DFT results

Compound; Case; Functional; Remark; Reaction energy to the adsorbed products, relative to the separated reactants [eV]
Cu(111) (clean surface); "reaction ethanedithiol → HS* + C2H4* + HS* (in which further bonds part too; ethanedithiol = 1,2-ethanedithiol), A = 0.88 nm² per cell"; rev-vdW-DF2//r²SCAN+rVV10; "not checked against measurements; other bonds change too"; -1.87